Computed values

Task: estimate the r2SCAN+rVV10 result for P-62m Pd2Ge(10-11) on R-3m AgScO2(01-12).
Answer: shortest film–substrate distance 1.87 Å and interfacial dipole shift 0.88 eV

Q: What does r2SCAN+rVV10 give for Fm-3m MgO(100) on Im-3m Nb(100) (remark: an idealized interface; this method failed its lab check)?
A: The inverse interface capacitance 1/Ci (ions relaxed) is -1.6 m²/F and the extra SiO₂-equivalent thickness with electronic and lattice screening is -0.5 Å.

Task: estimate the r2SCAN with HSE06 band edges result for CaGe/SiGe(110).
Answer: n-type Schottky barrier height 0.68 eV and p-type Schottky barrier height 0.35 eV

Q: What does r2SCAN+rVV10 give for cubic ScAl3(100) on an orthorhombic BaCu2S2(100) substrate (remark: this method failed a lab check: work of separation)?
A: The work of separation is 2.16 J m⁻².

Q: What does r2SCAN+rVV10 give for Fm-3m NdSe(100) on I41/amd TaBO4(110) (remark: this method failed a lab check: work of separation)?
A: The work of separation is 1.32 J m⁻².

Q: What does r2SCAN+rVV10 give for Al3Sc(111) on LiNbO3(11−20) (lithium niobate structure)?
A: The interface distance d_int is 1.98 Å.

Task: estimate the r2SCAN with HSE06 band edges result for crystalline Ta3AlN4 deposited on a-ZrO2, with 4.5 interfacial O atoms per nm² (remark: a learned potential made the glass; doubtful).
Answer: p-type Schottky barrier height 3.847 eV

Task: estimate the r2SCAN result for Be incorporated on Ga or In sites at the In0.5Ga0.5P/GaAs(001) heterojunction interface (1.56 x 10^14 cm^-2).
Answer: E(Ga site, bulk In0.5Ga0.5P) − E(main interface site) 0.21 eV

Q: What does r2SCAN+rVV10 give for cubic LaCd(100) on a cubic PbSe(100) substrate (remark: this method failed a lab check: work of separation)?
A: The work of separation is 1.68 J m⁻².

Q: What does r2SCAN+rVV10 give for P42/mnm SnO2(100) on Fm-3m SrTe(100)?
A: The work of separation is 1.04 J m⁻², the shortest film–substrate distance is 2.36 Å and the interfacial dipole shift is 1.99 eV.

Q: What does r2SCAN+rVV10 give for F-43m BP(110) on F-43m BeSe(110)?
A: The work of separation is 0.59 J m⁻², the shortest film–substrate distance is 1.97 Å and the interfacial dipole shift is 0.53 eV.

Q: What does dielectric-dependent PBE0 give for the interface between a-Al2Si2O7 and GaAs (remark: a learned potential made the glass; this method failed its lab check)?
A: The calculated band gap of the dielectric is 8.555 eV.